Simulation summary

With PBEsol ΔSCF on r2SCAN geometries, we obtain for Ge replacing Y (GeY) in cubic yttrium sesquioxide (charge +1, on the Y site with 6 O at 2.25 to 2.33 Å, atom: Y with 6 O at 2.21 to 2.54 Å, 4.0 Å from the defect) (remark: such values missed their lab check, which had only other elements) an Y 3d BE shift referenced to the same crystallographic site in the pristine host of 0.53 eV and an Y 3d core-level shift with respect to the site-averaged pristine bulk value of 0.51 eV.